Q: What does DFT-PBEsol give for B19 WIr (space group Pmma) (+0.75% biaxial strain in the (100) plane)?
A: The density of states within about 0.2 eV of the Fermi level is 0.624 states/eV per atom, the mean Fermi velocity is 5.721 10⁵ m/s, the energy relative to the unstrained cell is 3.639 meV/atom and the mean in-plane stress, positive in tension is 5.141 GPa.

Task: estimate the DFT (r2SCAN) result for ordered Mg0.2Cd0.2Zn0.6S (space group No. 160).
Answer: elastic constant C13 44.43 GPa, elastic constant C33 129.8 GPa, elastic constant C44 21.70 GPa, Poisson's ratio (Hill average) 0.330, longitudinal speed of sound in a polycrystal 5.214 km/s and transverse speed of sound in a polycrystal 2.624 km/s

Q: What does hybrid DFT (HSE06) give for ordered Cd0.75Hg0.25Te (space group No. 160) (uniaxially strained by +2.25% along [1-100], zero transverse strain)?
A: The lowest optical phonon at the zone centre (negative if imaginary) is 22.28 cm⁻¹.

Q: What does HSE12s give for In3Ni3Rh3ScY2 (space group No. 44) (-0.5% (010) biaxial strain)?
A: The theoretical band gap is 0.00 eV.